First-principles data

formula, case, theory, remark, result
"(benzene)(1,3-cyclohexadiene)ruthenium adsorbed on β-Si3N4(0001) with 6.0 NH2 and 6.0 NH per nm²", "coverage 0.67 per nm², intact", r2SCAN+rVV10, -, "Bader charge on the adsorbate (net, positive for electron loss) -0.02 e; shift in the local vacuum level above the surface upon adsorption 0.00 eV"
Al(CH3CH(CH2)CH3)(dmap) adsorbed on Al/Ni-terminated NiAl(110), dmap: 1-dimethylamino-2-propoxide, rev-vdW-DF2, -, Bader charge on the adsorbate (net) 0.33 e; ΔΦ (after minus before adsorption) at one adsorbate per 1.64 nm² -1.22 eV; highest unscaled harmonic adsorbate frequency ω_max 3069 cm-1
SiH2OH* on tetragonal MoSi2(110) (Mo/Si termination), -, rev-vdW-DF2, -, Bader charge on the adsorbate (net) -0.14 e; ΔΦ (after minus before adsorption) at one adsorbate per 1.25 nm² 0.26 eV; highest unscaled harmonic adsorbate frequency ω_max 3644 cm-1
SiH2 adsorbed on bare monoclinic ZrO2(-111), "coverage 0.75 per nm², intact", r2SCAN+rVV10, a bond of the surface opens, "Bader charge on the adsorbate (net, positive for electron loss) 1.64 e; shift in the local vacuum level above the surface upon adsorption -0.18 eV"
CHCC* on Ru(10-11), -, rev-vdW-DF2, -, Bader charge on the adsorbate (net) -0.90 e; ΔΦ (after minus before adsorption) at one adsorbate per 0.93 nm² -0.21 eV; highest unscaled harmonic adsorbate frequency ω_max 3032 cm-1
Rh(PF3)3* on Rh(111), -, rev-vdW-DF2, "a bond is so stretched that an adsorbate may be little more than its pieces; some starts fell apart, so it may be short-lived", Bader charge on the adsorbate (net) -0.05 e; ΔΦ (after minus before adsorption) at one adsorbate per 1.57 nm² 0.27 eV; highest unscaled harmonic adsorbate frequency ω_max 835 cm-1
NH2NH adsorbed on Mo(111), -, rev-vdW-DF2, -, Bader charge on the adsorbate (net) -0.53 e; ΔΦ (after minus before adsorption) at one adsorbate per 1.2 nm² -0.61 eV; highest unscaled harmonic adsorbate frequency ω_max 3353 cm-1
SiH2(NMe2)2 adsorbed on amorphous HfO2 with 6.7 OH per nm², "coverage 0.84 per nm², intact", r2SCAN+rVV10, "one small patch, and a learned potential made the glass", "Bader charge on the adsorbate (net, positive for electron loss) 0.02 e; shift in the local vacuum level above the surface upon adsorption -0.20 eV"
SiH2SiH2 adsorbed on Si-terminated ZrSi2(021) (axes c < a < b), -, rev-vdW-DF2, -, Bader charge on the adsorbate (net) -0.35 e; ΔΦ (after minus before adsorption) at one adsorbate per 0.92 nm² -0.49 eV; highest unscaled harmonic adsorbate frequency ω_max 2127 cm-1
PCl3 on clean Ir(111), "coverage 0.98 per nm², intact", r2SCAN+rVV10, "at best metastable, as a reacted form is lower in r2SCAN+rVV10", "Bader charge on the adsorbate (net, positive for electron loss) 0.16 e; adsorbate-induced work function change -0.46 eV"
CF4 on 4H-polytype SiC(0001) whose top Si atoms each carry one OH, "coverage 1.02 per nm², intact", r2SCAN+rVV10, an idealized termination, "Bader charge on the adsorbate (net, positive for electron loss) -0.01 e; shift in the local vacuum level above the surface upon adsorption -0.02 eV"
SiF4 adsorption complex on Si0.5Ge0.5(100)-(2x1) at an hydrogen coverage of one atom per dimer atom, "coverage 0.82 per nm², intact", r2SCAN+rVV10, one random arrangement of the alloy, "Bader charge on the adsorbate (net, positive for electron loss) -0.05 e; shift in the local vacuum level above the surface upon adsorption 0.04 eV"